First-principles data

formula, space group, theory, calculated onset above band gap [eV], onset of direct absorption at 10 per μm [eV], direct absorption at 589 nm [per μm], efficiency of an ideal solar cell 0.5 μm thick by direct absorption [%]
Sr₆As₃N, P2₁/c, r2SCAN+rVV10 shifted to the HSE06 gap, 0.14, 2.29, 4.6, 28.7
FeTh2Se5, C2/c, r2SCAN shifted to the HSE06 gap, 0.16, 2.65, 1.5, 18.7
BaAg2SnTe3Se, P1, r2SCAN+rVV10 shifted to the HSE06 gap, 0.76, 2.02, 12, 14.9
Rb₃TlPu₂Se₆, C2/m, r2SCAN+rVV10 shifted to the HSE06 gap, 0.07, 1.05, 15, 17.6
TlCu2O4, C2/c, r2SCAN shifted to the HSE06 gap, 0.20, 1.82, 35, 22.7
RbAgPbCl₆, P312, r2SCAN+rVV10 shifted to the HSE06 gap, 0.21, 3.03, 0.19, 9.7
Tl₂Ba₂O₅, Pnma, r2SCAN shifted to the HSE06 gap, 0.39, 1.77, 5.3, 21.2
RbKCoO₃, P2₁/m, r2SCAN+U shifted to the HSE06 gap, 0.31, 2.81, 0.00, 11.1